| compound | system | method | remark | result |
|---|---|---|---|---|
| reaction Ni(acac)2(g) + 5 AlH(CH3)2(g) → NiAl3(s) + 2 AlH2(acac)(g) + 2/7 CH2CCHCCH(g) + 29/14 H2(g) + 60/7 CH3(g) | acac: acetylacetonate | RPBE//rev-vdW-DF2 | this method missed its lab check, putting depositions too far uphill | reaction energy from total electronic energies 9.93 eV; Gibbs reaction energy at 200 °C, all gases at 1 bar each 5.15 eV; Gibbs reaction energy at 300 °C, all gases at 1 bar each 4.33 eV; Gibbs reaction energy at 400 °C, all gases at 1 bar each 3.53 eV |
| C-doped polar orthorhombic Hf0.5Zr0.5O2 (Pca2₁) with C on 6.25% of cation sites | fully relaxed, single Hf15Zr15C2O64 SQS | HSE06 on r²SCAN+rVV10 geometries | not checked against measurements | calculated energy gap (counting any defect levels) 5.35 eV |
| Si(100)-(2×1), with one H on each dimer atom | band of the O-C stretch of CH3 bonded to O (mixed with the skeletal bend at Si bonded to C, two O and Si; 3 modes per cell) at the reacting site after the step Si-H* + Si(nPr)(OMe)3 → Si-Si(nPr)(OMe)2* + MeOH, 1.2 nm² cell | rev-vdW-DF2 | not checked against measurements; the product may have lower forms | IR intensity per cell with the field normal to the surface 39 km/mol |
| fourth intermediate in the aqueous cleavage of the Ge-O bond of GeF3-OGe(OH)3 (a cluster model of GeO2) by H2O2 (keeping its O-O bond) | 3 further explicit waters, etchant at 1 mol/L, associative path; at this point: adduct | B3LYP-D4/C-PCM | - | Ge-O bond distance (bond to the leaving group) 1.985 angstrom |
| first intermediate in the aqueous cleavage of the Si-Si bond of SiH2(OH)-Si(GeH3)3 (a cluster model of SiGe) by HF | 3 further explicit waters, etchant at 1 mol/L, associative path; at this point: adduct | ωB97M-V/SMD//B3LYP-D4 | - | Wiberg bond index of the Si–Si bond to the leaving group 0.89; intrinsic atomic orbital (IAO) charge on the Si center 1.00 e; q_IAO(leaving Si) -0.10 e; Wiberg bond index of the newly formed Si–F bond 0.36 |
| amorphous Ru80Al20 (a-Ru80Al20) | melt-quench model | DFT (PBEsol) | one sample is partly crystalline; a learned potential made the glass | electronic DOS N(εF) per atom 0.90 states/(eV atom) |
| pristine (100) surface of TiN | reaction [C6H13S]* + MoCl5 → Cl* + [C6H13S]MoCl4 at a full inhibitor layer of hexanethiol (bound by HexSH → C6H13S* + ½ H2; 5.6 per nm²), 1.78 nm² supercell, gas pressure 10 Pa | transition-state theory on rev-vdW-DF2//r²SCAN+rVV10 | not checked against measurements; a higher saddle may lie on the way; from a constrained structure, not a true saddle; the adsorbed precursor is ionized, so this holds only at about one per cell; with estimated vibrations | log10 of the site-normalized net reaction rate in s⁻¹ at 250 °C, with competing channels neglected -23.4; log10 of the site-normalized net reaction rate in s⁻¹ at 400 °C, with competing channels neglected -18.6; log10 of the site-normalized net reaction rate in s⁻¹ at 550 °C, with competing channels neglected -15.5 |
| yttrium-doped HfO2 in the polar Pca2_1 phase, Y on 12.5% of cation sites with compensating V_O on 3.12% of O sites | (111) layer biaxially strained by +2%, one Hf28Y4O62 quasirandom cell, no configurational averaging | r²SCAN+rVV10 | - | cell volume normalized per cation site 34.50 Å³; average anion off-centring along the polar direction, relative to the fluorite sites 0.218 angstrom; σin-plane, mean (+ tensile, − compressive) 5.6 GPa |